| crystal | case | method | remark | result |
|---|---|---|---|---|
| CoSi₂ growth on the Si-terminated CoSi₂(111) surface by thermal ALD with sequential pulses of Co(iPr-MeAMD)2 and then SiH₃CH₃ | doses: 10 Pa for 2 s then 100 Pa for 10 s, with 5 s purges, iPr-amd: N,N'-diisopropylacetamidinate | a mean-field microkinetic model on rev-vdW-DF2 (worse than guessing on published processes) | this model missed its lab check; growth from the precursor alone may be false; the precursor already loosens a ligand as it lands; the model has no sink for the precursor's carbon, so any that stays limits growth; saturation is unsure, as dense layers rebuild the surface; no growth of CoSi2, with solid C favoured; that may be false, as this functional puts deposition too far uphill | net Co deposition per ALD cycle at 100 °C 0.00 atoms/nm²; net Si deposition per ALD cycle at 100 °C 0.00 atoms/nm² |
| thermal ALD of CoSi on Co/Si-terminated CoSi(100) from Co(CH2CHCH2)(CO)3, then SiHCl3, then H2 | doses: 10 Pa for 2 s then 100 Pa for 10 s then 100 Pa for 10 s, with 5 s purges | a mean-field microkinetic model on RPBE//rev-vdW-DF2 (worse than guessing on published processes) | this model missed its lab check; growth from the precursor alone may be false; the model has no sink for the precursor's carbon, so any that stays limits growth; some by-products' volatility is assumed; self-limited growth | net Co deposition per ALD cycle at 200 °C 0.27 atoms/nm²; net Si deposition per ALD cycle at 200 °C 0.26 atoms/nm² |